[r2SCAN] AlNbPdPt (space group No. 99): imaginary part of the interband dielectric function at 0.5 eV = 61, imaginary part of the interband dielectric function at 0.75 eV = 34, imaginary part of the interband dielectric function at 1 eV = 27, imaginary part of the interband dielectric function at 1.25 eV = 24, imaginary part of the interband dielectric function at 1.5 eV = 22, imaginary part of the interband dielectric function at 2 eV = 15
[r2SCAN with spin–orbit coupling] GaMoO6Rh (space group No. 102): valence-band spin splitting = 67 meV, CB spin splitting = 5 meV, conduction-band spin-splitting coefficient α = 0.11 eV Å
[r2SCAN] BaO3Ta (space group No. 221): imaginary part of the interband dielectric function at 3 eV = 0.22, imaginary part of the interband dielectric function at 5 eV = 1.1
[r2SCAN] NiPt8Ga2 (space group C2/m): DOS at the Fermi level = 0.74 per eV per atom